## amorphous HfO₂ with 6.7 OH groups/nm², surface Hf atom (bonded to 6 O, and to I of the adsorbate; 3.2 Å below the adsorbate-free surface's top heavy atom) beside reacted SiI4 (split into I3Si (on O) and I (on Hf)), coverage 0.84 × 10¹⁴ cm⁻²
r2SCAN+rVV10 results
remark: one small patch, and a learned potential made the glass; other products may be lower
d_min(Hf–O): 2.01 Å
length of the longest hafnium–oxygen bond: 2.42 Å
Hf–I bond length to the adsorbate: 3.18 Å

## α-cristobalite SiO2(101) with 4.9 F per nm², surface Si atom (bonded to 3 O, and to C of the adsorbate; 1.4 Å below the adsorbate-free surface's top heavy atom) beside reacted CF2 (turned into CF3 (with F from the slab, on Si)), coverage 0.61 per nm²
r2SCAN+rVV10 results
remark: other products may be lower
d_min(Si–O): 1.61 Å
length of the longest silicon–oxygen bond: 1.62 Å
Si–C bond length to the adsorbate: 1.91 Å

## SnSSe(Se-Sn-S)/SnSe₂ in AbC AbC stacking, SnSSe on top and its atoms listed from the bottom, anion positions in capital letters, lowest plane first, strained to remove the lattice mismatch
rev-vdW-DF2 results
remark: not checked against measurements; sensitive to the choice of valence shells
interlayer gap Δz between the interfacial atomic planes: 2.951 Å

## a single Os adatom on Pt(100)
transition-state theory on RPBE with r2SCAN+rVV10's prefactor results
remark: the same calculation in r2SCAN+rVV10 missed its lab check on barriers; the adatom is metastable, as it's lower once it enters or rearranges the surface; the prefactor is assumed, and may be tenfold off; only a scale, as the barrier is under 3 kT
exchange rate per path with a surface atom at 25 °C: 2.1e+11 s⁻¹
exchange rate per path with a surface atom at 100 °C: 3.5e+11 s⁻¹
exchange rate per path with a surface atom at 250 °C: 6.2e+11 s⁻¹
exchange rate per path with a surface atom at 400 °C: 8.6e+11 s⁻¹

## BHOC(CH₃)(CHC(CH₃)(O))/Rh(100)
r2SCAN+rVV10//rev-vdW-DF2 results
remark: the same calculation in rev-vdW-DF2 missed its lab check; a bond is so stretched that an adsorbate may be little more than its pieces; some starts fell apart, so it may be short-lived
formation energy ΔEf with respect to gaseous BH₃, H₂O, CH₄ and H₂: 1.64 eV

## bare TiN(100), C atom (in C2H5; bonded to 3 H and C) of the adsorbed product of the step ZnEt2 → ZnEt* + Et*, coverage 0.86 per nm²
r2SCAN ΔSCF on r2SCAN+rVV10 geometries results
remark: not checked against measurements; the product may have lower forms
C 1s core-level shift vs. C bonded to 3 H and C in gaseous DEZ (adsorbate-free surface work function added): -2.67 eV
initial-state part of the C 1s shift (relative to C bonded to 3 H and C in gaseous ZnEt2, after adding the adsorbate-free surface's work function): -0.60 eV
final-state (screening) part of the C 1s shift (relative to C bonded to 3 H and C in gaseous ZnEt2, after adding the adsorbate-free surface's work function): -2.07 eV

## tetragonal HfSiO₄ (#141), nitrogen at the oxygen position, net spin moment: 1 μB for charge +2, 0 μB for charge +1, metastable defect configuration for charge +2
HSE results
remark: one charge is never the lowest (negative U); the same atoms are lower as another defect; the spin is unsure; such energies were too low in their lab check
Eem for electron capture at q = +2 (vertical, if radiative): 4.82 eV
vertical valence-band-to-defect transition energy, initial charge +2: 2.42 eV

## In-Zn-O in the amorphous phase (In:Zn at. ratio 1:1), O atom (bonded to 2 In and 2 Zn; 3.86 Å from the defect) at interstitial H (charge +1; as a hydroxyl; nearest metals In at 2.6 Å, In at 2.7 Å, In at 2.7 Å, In at 2.8 Å and In at 2.9 Å)
r²SCAN results
remark: such values missed their lab check; a learned potential made the glass
¹⁷O QCC (C_Q): -1.43 MHz
asymmetry ηQ of the quadrupole coupling tensor: 0.71

## surface reaction AlH(CH₃)₂I* → Al(CH₃)₂I* + H* over θ-CuAl₂(101) (Al/Cu termination)
harmonic transition-state theory on rev-vdW-DF2 results
remark: this method missed its lab check on barriers; a bond is so stretched that an adsorbate may be little more than its pieces; the barrier may be far too high, as the path may not begin at the reactant's lowest pose; the path may not begin at the reactant's pose; no saddle was found on the path
lg(k_fwd/s⁻¹) at 200 °C: 9.6
lg(k_fwd/s⁻¹) at 300 °C: 10.3
lg(k_fwd/s⁻¹) at 400 °C: 10.9

## Ni replacing Cu at the Σ5 [001](310) symmetrical tilt boundary of fcc Cu, 1 Ni atom per 0.20 nm² of GB, loaded normal to the GB at 0 K, lateral dimensions fixed, 40-site bicrystal, minimum width 3.6 Å, GB spacing 12 Å, strain relative to the clean bicrystal length, tension positive
RPBE results
remark: the boundary hardly binds this guest, so it's unlikely to reach this coverage
tensile stress at 14.25% strain: 12.7 GPa

## elementary step Mo(C₆H₆)* + * → Mo* + C₆H₆* on Mo(321)
harmonic transition-state theory on r2SCAN+rVV10//rev-vdW-DF2 results
remark: the same calculation in rev-vdW-DF2 missed its lab check on barriers; an adsorbate's ring lies on the surface, and has nearly left its metal
lg(k_fwd/s⁻¹) at 200 °C: 7.2
lg(k_fwd/s⁻¹) at 300 °C: 8.2
lg(k_fwd/s⁻¹) at 400 °C: 9.0

## an O vacancy near the interface of amorphous SiO2 on β-Ga2O3(-201), 3.0 Å into the amorphous SiO2 from interface 1, at a site bonded to 2 Si
r²SCAN results
remark: one site in one model; not converged with the cell's size; the same calculation in HSE06 missed its lab check
disproportionation energy U_eff for 2 D^q → D^(q+1) + D^(q−1), q = +1: -2.51 eV

## HF₂⁻ attack on the Si-Si bond of SiH₂(NH₂)-SiH₃ in water (cluster model of silicon-rich silicon nitride), 3 additional explicit water molecules, 1 M etchant, associative mechanism
ωB97M-V/SMD//B3LYP-D4 results
remark: this method missed its lab check
electronic energy of INT3 with respect to the isolated reactants, scissile bond broken and a new group attached to the central atom: -74.7 kJ mol⁻¹
electronic energy of TS4 (H transfer) relative to the separated reactants: -39.3 kJ mol⁻¹
ΔE_elec of the product complex vs. separated reactants: -192.6 kJ mol⁻¹

## antipolar Pbca phase of Hf₀.₅Zr₀.₅O₂ with Ba substituted on 3.12% of the cation sites and 1.56% of the O sites vacant for charge compensation, 0% biaxial strain relative to the polar phase's (111) plane, lowest-energy orientation for this phase, one Zr₁₆Hf₁₅BaO₆₃ SQS cell
HSE06 on r2SCAN+rVV10 geometries results
remark: not checked against measurements
energy relative to the polar orthorhombic Pca2_1 film: -12.8 meV per formula unit

## In-Ga-O in the amorphous phase (In:Ga at. ratio 2:1), In atom (bonded to 6 O; to 5 O without the defect; 3.45 Å from the defect) at an O vacancy with one H 2.8 Å away (charge -1; as H on metal; the missing O was bonded to 2 In and 2 Ga; the metals nearest to the vacant site are In at 1.8 Å, Ga at 1.9 Å, In at 2.2 Å, Ga at 2.5 Å and Ga at 3.6 Å)
r²SCAN results
remark: such values missed their lab check, which had only other elements; a learned potential made the glass; metals trap two of the electrons, and in HSE06 such forms are almost never as stable as charge +1; includes a lasting rearrangement of the glass
quadrupole coupling constant C_Q of ¹¹⁵In: -206 MHz
asymmetry ηQ of the quadrupole coupling tensor: 0.78

## pristine Ta-terminated θ-TaN (0001) surface, ordered monolayer of the amine C6H7N (R-NH2 → RNH2*, R = phenyl), packing density 3.84 molecules/nm², 2 per supercell
r2SCAN+rVV10 on rev-vdW-DF2 geometries results
remark: not checked against measurements; the uncoated surface has a lower, rebuilt form; a ring has leant over, and binds through its carbons
ΔE_rxn per molecule (vs uncoated surface + gas, negative if favourable): -2.61 eV

## reaction of adsorbed Ni(tmeda)Cl₂ with adsorbed Si to give adsorbed Ni(tmeda)Cl and adsorbed SiCl on Ni(111), tmeda: tetramethylethylenediamine
RPBE//rev-vdW-DF2 results
remark: this method puts whole depositions too far uphill
surface reaction energy ΔE, each adsorbate in its own cell: -1.35 eV

## metathesis reaction PtF₆ + SiCl₄ → PtClF₅ + SiCl₃F in the gas phase
r2SCAN-D4 on a saddle from the learned potential OrbMol-v2 results
remark: not checked against measurements; DFT didn't confirm this saddle; strong spin-orbit coupling is left out
triplet-path energy of transition state 1 of 2 relative to the isolated reactants (electronic, no ZPE): 4.0 kJ mol⁻¹

## amorphous Ta₂O₅ with 4.7 OH groups/nm², C atom (in C6H17HfN2O; bonded to 2 H, N and C; one of 2 alike) of the adsorbed product of the step O-Hf(NEtMe)3* + H2O → O-Hf(NEtMe)2(OH)* + HNEtMe (earlier: Hf(NEtMe)4 binds at O-H and loses NEtMe as HNEtMe), coverage 0.79 × 10¹⁴ cm⁻²
PBEsol ΔSCF on r2SCAN+rVV10 geometries results
remark: not checked against measurements; one small patch, and a learned potential made the glass; the surface is metastable, as it has a lower form; the product may have lower forms
EB(C 1s) − EB(C 1s of C bonded to 2 H, N and C in gas-phase Hf(NEtMe)4): -0.84 eV

## hexagonal NbN (#187), vacancy-mediated cadmium diffusion, N-substitutional, in a pair with V_N, rich limits at Δμi = 0 or zero vacancy formation energy, whichever is reached first, without other compounds
optB86b-vdW on r2SCAN geometries results
remark: the same calculation in r2SCAN missed its lab check; an upper bound; a structure wasn't relaxed in its final electronic state; diffusion in real samples may be far faster
activation energy for diffusion including vacancy formation in the niobium-rich limit: 4.03 eV
activation energy for diffusion including vacancy formation in the nitrogen-rich limit: 6.70 eV

## bare a-Al₂O₃, etch step *AlCl + HCl(g) → *AlCl-Cl + H (on 1 Cl) (HCl splitting its H-Cl bond; once the site has reacted with 1 HCl), initial-state d(Al–O) = 1.71, 1.79, 1.82 Å, d(Al–Cl) = 2.11 Å, 1.11 nm² surface cell
r2SCAN+rVV10 results
remark: not checked against measurements; a lower path may exist; one patch of a glass that a learned potential made; other bonds change too; the product isn't quite the equation's
reverse activation barrier: 0.71 eV

## HfB2 (P6/mmm), H migration by the interstitial mechanism, no tunneling, in the slowest direction, along [001]
r2SCAN+rVV10 + harmonic transition-state theory on rescaled r2SCAN geometries and vibrations results
remark: not checked against measurements
log10 of the diffusion coefficient in m²/s at 100 °C: -24.1
log10 of the diffusion coefficient in m²/s at 400 °C: -15.9
log10 of the diffusion coefficient in m²/s at 800 °C: -12.1
Arrhenius activation energy Ea of diffusion at 400 °C: 1.36 eV
log10 D0 (D0 in m²/s, T = 400 °C): -5.7

## sodium and gallium co-doped zinc blende ZnO, 8.33 at.% Na and 8.33 at.% Ga on the cation sublattice, zero pressure, one Zn₄₀Na₄Ga₄O₄₈ SQS
LDA results
remark: not checked against measurements
unit-cell dimension a: 4.517 Å

## fluorinated monoclinic HfO2(-111), with 18.3 F per nm², reaction Hf(NH3)2* + 4 F* → Hf vacancy + HfF4(NH3)2(g) at a top Hf atom (originally bonded to 6 F; already out on the surface, 6.3 Å from its lattice site), in a rebuilt form of the surface, 1.31 nm² cell
rev-vdW-DF2//r2SCAN+rVV10 results
remark: not checked against measurements; the surface has many rebuilt forms, and lower ones may exist; the surface is metastable, as it has a lower form
ΔE_des of the etch product: 2.96 eV

## metathesis reaction W(CH₃)₃Cl₃ + Al(CH₃)₃ → W(CH₃)₄Cl₂ + Al(CH₃)₂Cl in the gas phase
ωB97X-D3(BJ) results
distance between the newly bonded W and C atoms in the first product: 2.16 Å
Mayer bond order of the new W-C bond in the first product: 1.04
W Hirshfeld charge (first product): 0.61 e
new Al–Cl bond length in the second product: 2.11 Å
Mayer bond order between the newly bonded Al and Cl atoms in the second product: 1.14
Hirshfeld charge on Al in the second product: 0.58 e

## bare (100)-oriented ZrN surface, ordered monolayer of the phosphonic acid C8H19O3P (R-PO(OH)2 → RPO3H* + ½ H2, R = octyl), packing density 3.18 molecules/nm², 1 per supercell
rev-vdW-DF2 results
remark: this kind of calculation missed its lab check
z_max(molecules) − z_max(uncoated surface), excluding H atoms: 9.1 Å

## cubic ordered Mg₀.₂₅Zn₀.₇₅Se (#215), palladium at the magnesium position, chemically ordered alloy
DD-RSH-CAM results
remark: less sure for a partly filled d or f shell
(+/0) level relative to the valence band maximum: 0.71 eV
(+/0) level's depth below the conduction band minimum: 2.66 eV
(0/-) level relative to the valence band maximum: 1.74 eV
(0/-) level's depth below the conduction band minimum: 1.64 eV

## reaction Al(N(CH3)2)2(Me-amd)* → Al(N(CH3)2)(Me-amd)* + N(CH3)2* on Al-terminated Ni2Al3(10-11), Me-amd: N,N'-dimethylacetamidinate
optB88-vdW//rev-vdW-DF2 results
remark: this method puts whole depositions too far uphill
surface reaction energy ΔE, each adsorbate in its own cell: -0.34 eV

## gas-phase dissociation PtCl2(PMe3)⁻ → PtCl(PMe3)⁻ + Cl
ωB97M-V//ωB97X-D3(BJ) results
remark: not checked against measurements
fragmentation energy at 0 K: 2.88 eV

## amorphous Ga-Zn oxide (Ga:Zn = 2:1), Ga atom (bonded to 4 O; to 5 O without the defect; 2.25 Å from the defect) at an O vacancy (charge +2; the missing O was bonded to 3 Ga; nearest metals Ga at 2.3 Å, Ga at 2.4 Å, Ga at 2.7 Å, Zn at 2.9 Å and Ga at 3.1 Å)
LAK on r2SCAN geometries results
remark: such values missed their lab check; a learned potential made the glass; includes a lasting rearrangement of the glass
⁷¹Ga quadrupolar coupling constant C_Q: -20.8 MHz

## orthorhombic TiSi₂ (#63), Hf solute, chemical-potential range limited by precipitation of the pure elements or by vacancies forming spontaneously, without other compounds as competing phases
RPBE on r2SCAN geometries results
remark: the same calculation in r2SCAN missed its lab check
equilibrium activation energy Q for diffusion via Ti vacancies in the Ti-rich limit, measured from its lowest-energy site: 7.50 eV
Si-rich equilibrium activation enthalpy of diffusion via V_Ti, with its most stable site as the zero of energy: 6.12 eV

## Ga-Zn-O in the amorphous phase (Ga:Zn at. ratio 5:1), O atom (bonded to 3 Ga and 1 Zn; 2.40 Å from the defect) at an O vacancy (charge +2; the missing O was bonded to 2 Ga and 1 Zn; nearest metals Ga at 2.0 Å, Ga at 2.1 Å, Zn at 2.5 Å, Ga at 3.6 Å and Zn at 3.7 Å)
HSE06 on r2SCAN geometries results
remark: such values missed their lab check; a learned potential made the glass
¹⁷O QCC (C_Q): -1.73 MHz